First-principles data

With DFT-r2SCAN, we obtain for MnNdSi (P4/nmm, tetragonal) a cell volume per atom of 21.0 A^3/atom.
With DFT-r2SCAN, we obtain for Ru3MnGe8 (P4/mmm, tetragonal) a cell volume per atom of 16.2 A^3/atom.